DFT results

transition-state theory on PBE0-D3(BJ) predicts that the gas-phase reaction TaCl5 + H2S → TaCl4(SH) + HCl (remark: not checked against measurements; the saddle lies below the separated products; the barrier from the reactants' complex may be much higher) has a log10 of the pseudo-first-order rate constant in s⁻¹ at 100 Pa of co-reactant and 200 °C of 0.8, a log10 of the pseudo-first-order rate constant in s⁻¹ at 100 Pa of co-reactant and 300 °C of 1.1 and a log10 of the pseudo-first-order rate constant in s⁻¹ at 100 Pa of co-reactant and 400 °C of 1.4. r2SCAN+rVV10 gives the (11-20)-oriented 180° domain wall in AgI with the wurtzite structure (the armchair inversion boundary) an Ag mean bond length (domain interior) of 2.821 Å, a d_mean(Ag) at the domain wall of 2.848 Å and a mean silver bond length at the transition state of the moving domain wall of 2.845 Å.